Within r2SCAN+rVV10, an O atom (bonded to C) of intact adsorbed CO on p(2×2) asymmetric-dimer phase of clean Si0.5Ge0.5(100) (adsorbed at a surface density of 0.82 × 10¹⁴ per cm²) (remark: one random arrangement of the alloy) is found to have a r(O-C) of 1.14 Å and a vertical position with respect to the top non-H surface atom prior to adsorption of 1.8 Å.

Within r2SCAN+rVV10, an O atom (in CH3O; bonded to C, and to Ti of the surface) of the adsorbed product of the step MeOH → OMe* + H* (MeOH dissociates at a bond to H) on bare TiN(100) surface (adsorbed at a surface density of 0.86 × 10¹⁴ per cm²) (remark: the program warned about the relaxation's electronic state; the product may have lower forms) is found to have a r(O-C) of 1.39 Å, an O–Ti bond length to the surface of 1.83 Å and a vertical position with respect to the top non-H surface atom prior to adsorption of 2.0 Å.

Within r2SCAN+rVV10, an O atom (in C5H7O2; bonded to C, and to 2 Rh of the surface) of the adsorbed product of the step Cu(acac)2 → Cu(acac)* + acac* on clean Rh(111) surface (adsorbed at a surface density of 1.01 × 10¹⁴ per cm²) (remark: the product may have lower forms) is found to have a r(O-C) of 1.38 Å, a min. O-Rh bond length (to surface) of 2.11 Å, a longest O–Rh(surf) bond length of 2.24 Å and a vertical position with respect to the top non-H surface atom prior to adsorption of 1.7 Å.

An O atom (in C4CrO4; bonded to C; one of 3 alike) of reacted Cr(CO)6 (split into C4CrO4 (on Ir), CO2 (with O from the slab, with no bond to the surface) and CO (on Ir)) on Ir(111) surface with a 1/4 ML (2×2) oxygen overlayer in fcc hollow sites (adsorbed at a surface density of 0.98 × 10¹⁴ per cm²) was studied in r2SCAN+rVV10 (remark: other products may be lower), where its r(O-C) equals 1.15 Å and its vertical position with respect to the top non-H surface atom prior to adsorption equals 2.6 Å.

An O atom (bonded to C, and to Zr of the surface) of intact adsorbed dicobalt hexacarbonyl tert-butylacetylene on monoclinic ZrO2(-111) hydroxylated to 4.5 bridged OH groups/nm² (adsorbed at a surface density of 0.75 × 10¹⁴ per cm²) was studied in r2SCAN+rVV10 (remark: at best metastable, as a reacted form is lower), where its r(O-C) equals 1.15 Å, its O–Zr bond length to the surface equals 2.71 Å and its vertical position with respect to the top non-H surface atom prior to adsorption equals 1.4 Å.

An O atom (in C13H17HfO; bonded to C and Hf) of reacted Hf(MeCp)2Me(OMe) (split into C13H17ClHfO (with Cl from the slab, with no bond to the surface) and CH3 (on Si)) on Cl/Si(100)-(2×1) (1 ML, one Cl per dimer atom) (adsorbed at a surface density of 0.42 × 10¹⁴ per cm²) was studied in r2SCAN+rVV10 (remark: other products may be lower), where its r(O-C) equals 1.40 Å, its r(O-Hf) equals 1.94 Å and its vertical position with respect to the top non-H surface atom prior to adsorption equals 5.6 Å.

An O atom (in C12H10Co2O6; bonded to C; one of 3 alike) of reacted dicobalt hexacarbonyl tert-butylacetylene (rearranged) on clean m-HfO2(-111) (adsorbed at a surface density of 0.76 × 10¹⁴ per cm²) was studied in r2SCAN+rVV10 (remark: other products may be lower), where its r(O-C) equals 1.14 Å and its vertical position with respect to the top non-H surface atom prior to adsorption equals 2.3 Å.

An O atom (in C2H5O; bonded to C, and to 3 Ta of the surface) of reacted EtOH (split into C2H5O (on Ta) and H (on Ta)) on bare θ-TaN(0001), ending in Ta (adsorbed at a surface density of 1.12 × 10¹⁴ per cm²) was studied in r2SCAN+rVV10 (remark: the surface is metastable, as it has a lower form; other products may be lower), where its r(O-C) equals 1.47 Å, its min. O-Ta bond length (to surface) equals 2.07 Å, its longest O–Ta(surf) bond length equals 2.26 Å and its vertical position with respect to the top non-H surface atom prior to adsorption equals 1.4 Å.